Within HSE06, calcium indium nitride (Ca3InN) (space group Pm-3m) is found to have a K0 of 51 GPa.

ordered Ti3Al0.5In0.5N (space group Fm-3m) was studied in PBEsol, where its V/N equals 14.0 A^3/atom.

Within HSE06+BSE, gallium aluminum oxide (GaAlO3) (space group R3m) (at p = 2 GPa) is found to have a refractive index at 589 nm including excitonic effects of 1.918.

BaCdIn3 (space group I-4m2) (+1% uniaxial strain along [100]) was studied in HSE06, where its calculated E_gap equals 0.00 eV.